DFT results

Ag2Se4SnSr (I222); HSE06 with spin–orbit coupling; Seebeck coefficient S_a of the undoped material at 300 K: -280 uV/K; Seebeck coefficient S_a of the undoped material at 600 K: -155 uV/K; Seebeck coefficient S_a of the undoped material at 900 K: -99 uV/K; Seebeck tensor component S_bb at 300 K without doping: 152 uV/K; Seebeck tensor component S_bb at 600 K without doping: 131 uV/K; Seebeck tensor component S_bb at 900 K without doping: 142 uV/K
ordered Mg2Sn0.5Ge0.5 (R-3m); HSE06 with spin–orbit coupling; Seebeck coefficient S_a of the undoped material at 300 K: -19 uV/K; Seebeck coefficient S_a of the undoped material at 600 K: -50 uV/K; Seebeck coefficient S_a of the undoped material at 900 K: -64 uV/K; Seebeck coefficient S_c of the undoped material at 300 K: -216 uV/K; Seebeck coefficient S_c of the undoped material at 600 K: -163 uV/K; Seebeck coefficient S_c of the undoped material at 900 K: -152 uV/K
marcasite-type ruthenium ditelluride (Pnnm); HSE06 with spin–orbit coupling; Seebeck coefficient at zero doping and T = 600 K: 302 uV/K; Seebeck coefficient at zero doping and T = 900 K: 156 uV/K
Al2Ru3Si3 (P-1); HSE06 with spin–orbit coupling; Seebeck coefficient at zero doping and T = 300 K: 571 uV/K; Seebeck coefficient at zero doping and T = 600 K: 405 uV/K; Seebeck coefficient at zero doping and T = 900 K: 324 uV/K